When the tetragonal P42/nmc phase of HfO<sub>2</sub> with Al (3.12% of cation sites) and Sc (3.12% of cation sites), charge-balanced by vacancies on 1.56% of the O sublattice (stress-free, Hf<sub>30</sub>AlScO<sub>63</sub> SQS supercell, one configuration) is calculated with r2SCAN+rVV10 (remark: the tetragonal cell is distorted, and is tetragonal only on average), the mean Born charge of aluminum is 2.92 e, the mean Born charge of hafnium is 5.19 e, the mean Born charge of scandium is 3.93 e and the mean Born charge of oxygen is -2.58 e.